First-principles data

Formula, Symmetry, System, Theory, Remark, Result
In/Ta co-doped tetragonal HfO2 (P42/nmc) with 3.12% In and 3.12% Ta on the cation sites, -, "fully relaxed, single Hf30InTaO64 SQS", r²SCAN+rVV10, -, effective CN of In 5.9; average bond length of In 2.171 Å; effective CN of Hf 6.5; average bond length of Hf 2.133 Å; effective CN of Ta 5.4; average bond length of Ta 1.986 Å
rutile-structured TiO2 with 2 zinc substituted for titanium and 2 missing oxygen atoms per 8 formula units, -, "energetically most favorable arrangement found, no external stress, P1 space group, axes of the rutile parent cell with a ≤ b, single-domain fixed-cell response at 0 K", LDA, "the same calculation in r2SCAN+rVV10 missed its lab check; the rutile cell is probably only metastable; the cell is polar, so this may be a frozen ferroelectric's response; undoped rutile TiO2 comes out much too soft", orientationally averaged static dielectric constant 30.9; static dielectric constant along a 34.2; static permittivity ε_b 33.8; static dielectric tensor component ε_cc 24.7
diamond cubic Si, Fd-3m, interstitial Mo, HSE, a lower state may be missing; this method missed its lab check, max. stable charge state q 1 e; lower limit of the stable charge states 0.00 e
reaction HfCl(NH2)2(g) → Hf(NH2)2(g) + Cl(g), -, -, ωB97M-V//ωB97X-D3(BJ), not checked against measurements; the spin-orbit correction may lower a closed shell slightly too much, dissociation energy at 0 K 5.15 eV
EtCp adsorbed on Ru(10-15), -, -, rev-vdW-DF2, this method missed its lab check, energy of formation from CH4(g) and H2(g) 4.31 eV
wurtzite AlN with Ti on 8.33% of the cation sites and C on 8.33% of the anion sites, -, "stress-free, one quasi-random Al44Ti4C4N44 cell", LDA, the same calculation in r2SCAN+rVV10 missed its lab check, piezoelectric coupling coefficient k_t^2 10.7 %
Nb on Mo's site beside N on S's site in free-standing monolayer 2H-MoS2, -, -, r²SCAN+rVV10 + SOC, such values missed their lab check, acceptor level (0/-1) above E_v 0.85 eV; acceptor level (0/-1) below E_c 0.88 eV; defect level ε(0/-1) with respect to the vacuum level -5.27 eV; double acceptor level (-1/-2) above E_v 1.90 eV; double acceptor level (-1/-2) below E_c -0.17 eV; defect level ε(-1/-2) with respect to the vacuum level -4.23 eV
gaseous HfCl2(OH)2, -, name: dichlorodihydroxohafnium, ωB97M-V without VV10//ωB97X-D3(BJ), -, electric dipole moment 3.77 D